Simulation summary

r2SCAN predicts that interstitial He in Y6Hf7P14 (R-3) (remark: in a cell of 27 atoms) has a binding energy (BE) of one additional He atom of -0.36 eV and a lattice volume expansion due to a single helium interstitial of 2.5 Å³.
r2SCANh gives Mg8Be8Sn16BiP31 (P1, #1) a ΔH_f of -0.32 eV per atom.
r2SCAN gives the Ti2CN(10-14) surface (R-3m, #166) an energy of hydrogen adsorption with the regularized-restored SCAN (r²SCAN) functional of 0.09 eV.
r2SCAN predicts that ScHf5C6 (C2/m, #12) has a cell volume per atom of 12.5 A^3/atom.
r2SCAN gives Ni2VPb (I4/mmm, #139) a ΔH_f of -0.01 eV per atom.
r2SCAN predicts that osmium disilicide (OsSi2) (Cmce, #64) has a ΔH_f of -0.48 eV per atom. As measured, OsSi2 (Cmce) has a formation enthalpy of -114.7 kJ/mol, or -0.3963 eV/atom.
r2SCAN+rVV10 predicts that Nb2CSe2 (P-3c1) has a ΔH_f of -0.92 eV per atom.
r2SCAN gives EuTl3 (P63/mmc) a ΔH_f of -0.34 eV per atom.